{"formula": "GdAu2(SO4)4", "sg": "C2/m", "xc": "r²SCAN shifted to the HSE06 gap", "long-wavelength limit of the optical refractive index n_∞": 1.83, "ε_∞": 3.34, "refractive index at 589 nm": 1.97, "long-wavelength refractive-index anisotropy": 0.214, "birefringence Δn at 589 nm": 0.439, "optical absorption edge at 1 μm⁻¹ (direct transitions only) [eV]": 2.10}
{"formula": "NiCo₃Cr₈S₁₆", "sg": "R3m, No. 160", "xc": "r²SCAN shifted to the HSE06 gap", "long-wavelength limit of the optical refractive index n_∞": 2.98, "ε_∞": 8.87, "refractive index at 589 nm": 3.70, "long-wavelength refractive-index anisotropy": 0.020, "birefringence Δn at 589 nm": 0.106, "optical absorption edge at 1 μm⁻¹ (direct transitions only) [eV]": 1.92}